Computed values

At the HSE06 ΔSCF on r2SCAN geometries level, the Si-Ga pair (Si$_{\mathrm{Hf}}$–Ga$_{\mathrm{Hf}}$) in ordered Hf$_{0.5}$Zr$_{0.5}$O$_2$ (Pc) (polar orthorhombic phase, Hf and Zr in alternate (001) planes, charge -1, atom: Ga with 6 O at 1.93 to 2.07 Å, part of the defect) (remark: such values missed their lab check, which had only other elements) shows a Ga 2p binding energy minus that of gallium substituting for hafnium in charge state -1 of -0.03 eV.
At the B2GP-PLYP-D3(BJ)//ωB97X-D3(BJ) level, gaseous LaI2⁻ (singlet, anion of: lanthanum diiodide) shows a relative electronic energy of the triplet (singlet = 0) of 0.26 eV.
At the DFT-HSE06 level, the vacancy-vacancy pair (V$_{\mathrm{Mg}}$–V$_{\mathrm{Mg}}$) in magnesium oxide (charge-state-specific ground-state geometry) (remark: the supercell may bias an open shell's anisotropy; not checked against measurements) shows a lowest (most negative or least positive) strain derivative of the formation energy among defect orientations, (001) biaxial tension, charge state -2, Fermi level at the valence band maximum of -106 meV/%, a maximum dE_f/dε over defect orientations for biaxial tensile strain in the (001) plane, q = -2, E$_F$ at the VBM of -93 meV/%, a rate of change of the formation energy with uniaxial-stress tensile strain along [110], q = -2, Fermi energy at the valence band edge, lowest value over orientations of -88 meV/% and a maximum strain derivative of the defect formation energy over orientations, uniaxial tension along [110], charge state -2, Fermi level at the VBM of -1 meV/%.
At the rev-vdW-DF2 level, the reaction PH2* → PH* + H* on Al/Co-terminated CoAl(110) (remark: not checked against measurements) shows a reaction energy E$_{rxn}$, non-interacting separate adsorbates of -0.31 eV.
At the rev-vdW-DF2 level, Fe on W's site beside an adatom of H in free-standing monolayer 2H-WS2 (remark: such values missed their lab check) shows a donor level (0/1+) above E$_v$ of 0.46 eV, a donor level (0/1+) below E$_c$ of 1.40 eV, a Fermi-level position of the +1/0 charge-state transition, with the vacuum level as zero of -5.47 eV, an acceptor level (1-/0) above E$_v$ of 1.47 eV, an acceptor level (1-/0) below E$_c$ of 0.39 eV and a Fermi-level position of the 0/-1 charge-state transition, with the vacuum level as zero of -4.46 eV.
According to PBEsol (partly with r2SCAN force constants) + T-matrix and Boltzmann transport, a substitutional C impurity at the Ga site (C$_{\mathrm{Ga}}$) in gallium arsenide (charge state q = 0, spin S = 1/2) (remark: the same calculation in r2SCAN missed its lab check; leaves out scattering by the defect's spin or reorientation; the change in the bonds probably reaches beyond the atoms calculated; from a small supercell, whose images affect the defect strongly) has a κ$_L$ at 300 K with 1 × 10¹⁷ defects/cm³ of 35.9 W/(m K), a κ$_{lat}$(300 K) at a defect concentration of 1×10¹⁸ cm⁻³ of 35.8 W/(m K), a κ$_L$ at 300 K with 1 × 10¹⁹ defects/cm³ of 34.3 W/(m K), a κ$_{ph}$ (T = 300 K, N$_{def}$ = 1 × 10²⁰ cm⁻³) of 26.0 W/(m K) and a lattice thermal conductivity κ$_L$ (300 K, 1e21 defects/cm³) of 12.3 W/(m K).
At the RPBE//r2SCAN+rVV10 level, the etch step CCl4(g) → CCl (on 1 Ir) + Cl (on 1 Ir) + 2 Cl (each on 3 Ir) (CCl4 breaking its C-Cl bond) on pristine Ir(111) surface (periodic surface cell, 1.02 nm² in area) (remark: not checked against measurements; a structure isn't fully relaxed) shows an activation barrier relative to the adsorbed state of 0.14 eV, a transition-state energy relative to the separated reactants of 1.06 eV, a reverse reaction barrier of 2.74 eV and an overall barrier height, max(E$_j$ − E$_i$) for state j after state i of 1.06 eV.
At the DFT-r2SCAN level, an O atom (bonded to 1 Ga and 2 Zn; 3.14 Å from the defect) at interstitial H (charge +1; as a hydroxyl; nearest metals Zn at 2.5 Å, Zn at 2.5 Å, In at 2.6 Å, Zn at 2.7 Å and Ga at 3.1 Å) in amorphous form of InGaZnO$_4$ (remark: not checked against measurements; a learned potential made the glass; includes a lasting rearrangement of the glass; without the cell's charged background, about 0.2 eV higher per unit of positive charge; with the core hole its sign may differ) shows an O 1s XPS binding energy shift (initial-state approximation) referenced to the mean of all O sites in the defect-free film of -0.06 eV and an initial-state oxygen 1s core-electron binding energy minus that of the same atom without the defect of -0.20 eV.
According to PBE0-D3(BJ)//ωB97X-D3(BJ), H atom loss from gaseous SnH$_2$(OH$_2$) to form SnH(OH$_2$) (remark: not checked against measurements) has a BDE(0 K) of 2.64 eV.
At the DFT-r2SCAN level, a B interstitial defect (B$_{\mathrm{i}}$) in monoclinic hafnium oxide (P2$_1$/c) (overall spin moment 0 μB when the defect charge is +1, 1 μB when it is 0) (remark: one charge is never the lowest (negative U); the host also self-traps holes; such values missed their lab check) shows a PL FWHM (0 K, hole capture, initial charge 0) of 0.62 eV.
At the HSE06 ΔSCF on r2SCAN geometries level, an O atom (neighbours In at 2.04 Å (which has 5 O), In at 2.12 Å (6 O), In at 2.13 Å (5 O); 2.6 Å from the defect) at an O vacancy (charge +2; the missing O was bonded to 4 In; nearest metals In at 2.3 Å, In at 2.5 Å, In at 2.5 Å, In at 2.6 Å and In at 3.1 Å) in amorphous form of In$_2$O$_3$ (remark: not checked against measurements; a learned potential made the glass; without the cell's charged background, about 0.2 eV higher per unit of positive charge) shows an O 1s core-level binding energy shift relative to the O average in the defect-free film of 0.01 eV.
At the r2SCAN+rVV10 level, a shorted thin-film capacitor of wurtzite-structured ZnO(0001) with Nb-terminated NbN(111) as top and bottom electrodes (8 cation layers thick, rock-salt NbN strained to match the film, single domain) (remark: not checked against measurements) shows a lower principal value of the electrode's lattice-mismatch strain when fitted to the film (positive if stretched) of 3.7 % and a maximum principal strain of the electrode matched to the film (tensile positive) of 3.7 %.
At the RPBE-D3//r2SCAN+rVV10 level, SiH2(NHtBu)2 adsorbed on Si0.5Ge0.5(100)-(2×1), with one Cl on each dimer atom (coverage 0.41 per nm², intact) (remark: not checked against measurements; one random arrangement of the alloy) shows an adsorption energy E$_{ads}$ (negative = exothermic) of -0.46 eV.
At the PBEsol + Boltzmann transport with a constant mean free path level, Lu$_2$Au (Pnma) (r2SCAN-relaxed structure, b < a < c) (remark: the same calculation in r2SCAN missed its lab check; the mean Hall coefficient's sign depends on the scattering that is assumed) shows an apparent charge-carrier density from the modulus of the mean Hall constant at 295 K of 2.60 ×10²² cm⁻³ and a μ$_H$(295 K) per nm of mean free path of 0.818 cm² V⁻¹ s⁻¹.
According to rev-vdW-DF2//r2SCAN+rVV10, the reaction O-H* + Hf(NMe2)4 → O-Hf(NMe2)3* + HNMe2 (Hf(NMe2)4 = tetrakis(dimethylamido)hafnium) at a full inhibitor layer of butylphosphonic acid (bound by BuPO3H2 + OH* → PC4H10O3* + H2O; 4.5 per nm²), less one molecule per cell, on hydroxylated m-ZrO$_2$($\bar{1}$11), bridging OH coverage 4.5 nm⁻² (1.33 nm² of surface per supercell) (remark: not checked against measurements; a higher saddle may lie on the way; an unconfirmed saddle; the reference layer relaxed to a lower form) has a transition-state energy relative to the separated reactants of 1.07 eV, an activation energy from the adsorbed state of 1.85 eV and a TS energy on the inhibited surface relative to that on the uninhibited surface, each at its best site of 2.95 eV.
At the rev-vdW-DF2//r2SCAN+rVV10 level, Al(OEt)3 adsorbed on α-cristobalite SiO2(101) with 4.9 single silanols per nm² (coverage 0.61 × 10¹⁴ cm⁻², molecular state) (remark: the same calculation in r2SCAN+rVV10 missed its lab check; counts from the monomer, though the vapour can be largely dimers) shows an adsorption energy E$_{ads}$ (negative = exothermic) of -1.91 eV.
According to ωB97M-V//r2SCAN+rVV10, the reaction La* + 3 F* + 3 Sn(acac)2(g) → La vacancy + La(acac)3(g) + 3 SnF(acac)(g) at a top La atom (originally bonded to 9 F) on LaF$_3$ surface with (0001) orientation (periodic surface cell, 1.33 nm² in area) (remark: r2SCAN+rVV10 missed its lab check on which materials etch) has an overall reaction energy per atom removed of 5.08 eV.
According to DFT-PBEsol, layered hexagonal AlN co-doped with 12.5 cat% Be and 12.5 cat% Si, held flat (fully relaxed Al$_{36}$Be$_6$Si$_6$N$_{48}$ supercell, one special quasi-random structure) (remark: not checked against measurements) has a total energy difference with respect to the wurtzite phase of 233.1 meV per formula unit.
At the PBE0-D3(BJ)//ωB97X-D3(BJ) level, the gas-phase dissociative ionization e⁻ + COBr → CBr⁺ + O + 2 e⁻ (remark: not checked against measurements) shows a reaction threshold energy from thermochemistry at 0 K of 16.49 eV.
At the r2SCAN+rVV10 level, the reaction [C2H5O]* + HfCl4 → Cl* + [C2H5O]HfCl3 at a full inhibitor layer of ethanol (bound by EtOH + OH* → C2H5O* + H2O; 4.1 per nm²), less one molecule per cell, on amorphous TiO2 with 4.1 OH per nm² (1.46 nm² cell) (remark: not checked against measurements; one patch of a glass that a learned potential made) shows an energy of the separated products relative to the separated reactants of -0.09 eV.
At the harmonic transition-state theory on optB88-vdW//rev-vdW-DF2 level, CH$_3$CH$_2$CH$_2$* → CH$_3$CHCH$_2$* + H* on Ni/Si-terminated NiSi(111) (remark: the same calculation in rev-vdW-DF2 missed its lab check on barriers; the barrier may be too low, as DFT didn't follow the whole path) shows a log10 k$_{fwd}$ (s⁻¹) at 200 °C of -1.0, a log10 k$_{fwd}$ (s⁻¹) at 300 °C of 1.4, a log10 k$_{fwd}$ (s⁻¹) at 400 °C of 3.1 and a log10 of the reverse rate coefficient in s⁻¹ per surface site at 300 °C, for unit coverages of the reacting species of 0.0.
According to RPBE, diffusion of the interstitial O in bulk CsCl-type IrAl (remark: not checked against measurements) has a migration energy barrier of 0.25 eV.
At the DFT (LDA) level, TiO$_2$ (rutile) ((101) film strained 50% of the way to the lattice of WO2, space group P1, the ideal rutile cell's axes, single domain at 0 K and fixed strain) (remark: the same calculation in r2SCAN+rVV10 missed its lab check; undoped rutile TiO2 comes out much too soft) shows a Tr(ε$_{static}$)/3 of 323, a static k value in the film thickness direction of 300, an ε$_a$(0) of 198, a static permittivity in the b direction of 232 and a total (ionic + electronic) dielectric constant in the c direction of 540.
At the RPBE level, migration of the Sn$_{\mathrm{Ti}}$–V$_{\mathrm{Ti}}$ pair in titanium nitride (path: the lowest for long-range travel) (remark: a rival form or path lies close; not checked against measurements) shows a migration volume ΔV$_m$ = ∂E$_m$/∂P of 7.5 Å3, a biaxial strain sensitivity of the activation energy for migration, (001) plane, tension positive, signed minimum over orientations of -263 meV/%, a maximum ∂E$_m$/∂ε$_{biax}$ over orientations, (001) plane, tensile strain positive of -153 meV/%, a lowest (signed) strain coefficient of the migration energy among orientations, under uniaxial tension along [100] of -107 meV/% and a largest (most positive) strain coefficient of the migration energy among orientations, under uniaxial tension along [100] of -18 meV/%.
At the DFT-PBEsol level, the band of the C-C stretch of CH bonded to two C and Ru (the higher in wavenumber of 2 such; 2 modes per cell) at the reacting site after the step Si-H* + RuCp2 → Si-Ru(C5H5)* + CpH on H-terminated Si(100)-(2×1) (one H per dimer atom) (computational cell 1.2 nm² in area) (remark: not checked against measurements; the product may have lower forms) shows an infrared band strength per cell for out-of-plane polarisation of 0.8 km/mol.
According to HSE06 on r2SCAN geometries, an In atom (bonded to 4 O and 1 H; to 5 O without the defect; 2.08 Å from the defect) at an O vacancy holding one H (charge +1; as H on metal; the missing O was bonded to 3 In; nearest metals In at 2.1 Å, In at 2.2 Å, In at 2.4 Å, In at 3.1 Å and In at 3.2 Å) in amorphous oxide with a metal composition of In:Ga:Zn = 4:2:3 (remark: such values missed their lab check, which had only other elements; a learned potential made the glass) has a QCC C_Q for In-115 of 236 MHz.
At the ωB97M-V//ωB97X-D3(BJ) level, the gas-phase dissociation Ta(NEt)H3 → Ta(NEt)H2 + H (remark: not checked against measurements) shows a BDE(0 K) of 3.42 eV.
At the scalar-relativistic PBE0 level, a two-atom system of uncharged K and Bi in free space (lowest potential curve found, separated-atom asymptote set to zero) (remark: not checked against measurements) shows an interaction energy ΔE$_{int}$ at 0.7 Å of 750.8 eV, an interaction energy ΔE$_{int}$ at 0.8 Å of 463.7 eV, an interaction energy ΔE$_{int}$ at 0.9 Å of 299.8 eV and an interaction energy ΔE$_{int}$ at 1 Å of 199.8 eV.
According to r2SCAN+rVV10//rev-vdW-DF2, the reaction SiClF$_2$* → SiF$_2$* + Cl* on Ru/Si-terminated CsCl-type RuSi(110) (remark: the same calculation in rev-vdW-DF2 missed its lab check) has a reaction barrier measured from the adsorbed reactant of 0.83 eV.
According to HSE06 ΔSCF, a Si atom (bonded to 4 N at 1.73 to 1.84 Å and 1 H at 1.77 Å; 1.0 Å into the amorphous Si3N4 from the interface) in a stack of Si$_3$N$_4$/GaN(1$\bar{1}$00) (remark: atoms' shifts narrowly missed their lab check; one small model of the interface; the frozen core made Si's shifts 12% too large in test molecules) has a Si 2p chemical shift from the average binding energy in the bulk-like region of the amorphous Si$_3$N$_4$ of -0.23 eV.
According to DFT-r2SCAN, a Ga atom (bonded to 5 O; 3.87 Å from the defect) at an O vacancy (charge +2; the missing O was bonded to 3 In and 1 Zn; nearest metals In at 2.3 Å, In at 2.4 Å, In at 2.4 Å, Zn at 2.7 Å and Ga at 3.6 Å) in amorphous oxide with a metal composition of In:Ga:Zn = 4:1:1 (remark: not checked against measurements; a learned potential made the glass; includes a lasting rearrangement of the glass; without the cell's charged background, about 0.2 eV higher per unit of positive charge; with the core hole its sign may differ) has a Ga 1s XPS binding energy shift (initial-state approximation) referenced to the mean of all Ga sites in the defect-free film of 0.17 eV and an initial-state gallium 1s core-electron binding energy minus that of the same atom without the defect of 0.04 eV.
According to r2SCAN-D4//ωB97X-D3(BJ), gaseous OEt (name: ethoxyl radical) (remark: this method's mean absolute error is over its lab check's limit; a structure keeps a stray imaginary mode) has an EA_adiab of 1.50 eV.